BSE on r2SCAN predicts that delafossite SmCuO2 has a X-ray linear dichroism (XLD) at the oxygen K edge of 2.41 Mb and an energy of the first O K-edge peak below the conduction band minimum (BSE) of 0.8 eV.
BSE on r2SCAN gives triclinic Ag2Mo2O7 a X-ray linear dichroism (XLD) at the oxygen K edge of 3.04 Mb and an energy of the first O K-edge peak below the conduction band minimum (BSE) of 0.4 eV.
BSE on r2SCAN predicts that monoclinic TmMoO4F [P2_1/c] has a X-ray linear dichroism (XLD) at the oxygen K edge of 3.03 Mb and an energy of the first O K-edge peak below the conduction band minimum (BSE) of 2.7 eV.
BSE on r2SCAN predicts that Ba4Zr3O10 [I4/mmm] has a X-ray linear dichroism (XLD) at the oxygen K edge of 1.61 Mb and an energy of the first O K-edge peak below the conduction band minimum (BSE) of 0.1 eV.
BSE on r2SCAN predicts that orthorhombic ZnCrO4 [Cmcm] has a X-ray linear dichroism (XLD) at the oxygen K edge of 3.63 Mb and an energy of the first O K-edge peak below the conduction band minimum (BSE) of 2.6 eV.